Q: What does r2SCAN give for Pt3Ga2GeSi3 (No. 59)?
A: The shear modulus μ is 31 GPa and the E-modulus is 86 GPa.

Task: estimate the r2SCAN result for Rh3Zn4 (No. 148).
Answer: shear modulus μ 67 GPa and E-modulus 179 GPa

Q: What does r2SCAN+rVV10 give for K16Cd8OTe15 (No. 2)?
A: The shear modulus μ is 7 GPa and the E-modulus is 18 GPa.

Task: estimate the r2SCAN+U result for Zn2V3O8 (No. 166).
Answer: shear modulus μ 56 GPa and E-modulus 150 GPa

Task: estimate the r2SCAN+rVV10 result for K2SiAs2 (No. 72).
Answer: shear modulus μ 12 GPa and E-modulus 31 GPa

Task: estimate the r2SCAN result for tetragonal barium molybdate.
Answer: shear modulus μ 26 GPa and E-modulus 68 GPa

Task: estimate the r2SCAN result for MgBe3Te4 (No. 121).
Answer: shear modulus μ 30 GPa and E-modulus 75 GPa

Task: estimate the r2SCAN result for KCu2O2 (No. 141).
Answer: shear modulus μ 9 GPa and E-modulus 26 GPa

Task: estimate the r2SCAN result for TaFeRuAl (No. 216).
Answer: shear modulus μ 149 GPa and E-modulus 372 GPa

Q: What does r2SCAN give for YSc3C3 (No. 161)?
A: The shear modulus μ is 57 GPa and the E-modulus is 145 GPa.

Q: What does r2SCAN give for Mg5RhPd5Bi (Pmmm)?
A: The shear modulus μ is 35 GPa and the E-modulus is 94 GPa.

Task: estimate the r2SCAN+rVV10 result for Li2SbAsO4F4 (No. 2).
Answer: shear modulus μ 74 GPa and E-modulus 179 GPa

Task: estimate the r2SCAN result for Ba2La2Bi3 (R-3m).
Answer: shear modulus μ 11 GPa and E-modulus 28 GPa

Q: What does r2SCAN give for Sr2Si3O8 (No. 14)?
A: The shear modulus μ is 29 GPa and the E-modulus is 75 GPa.

Q: What does r2SCAN+rVV10 give for Cd(OH)Cl (cadmium hydroxychloride) (No. 186)?
A: The shear modulus μ is 19 GPa and the E-modulus is 50 GPa.

Q: What does r2SCAN give for Ag3CrGe12Te16 (No. 160)?
A: The shear modulus μ is 19 GPa and the E-modulus is 48 GPa.